First-principles data

* monoclinic HfO2 [P21/c], Ca on Hf's site next to interstitial F, net spin 1 μB at charge -2 and 0 μB at charge -3, in a metastable form at charge -2: r2SCAN meta-GGA (remark: one charge is never the lowest (negative U); from an extrapolated curve; such values missed their lab check) E(q = -2, Req of q = -3) − E(q = -2, Req of q = -2) 1.32 eV, Huang–Rhys factor on the q = -2 potential energy surface, starting from the q = -3 structure 40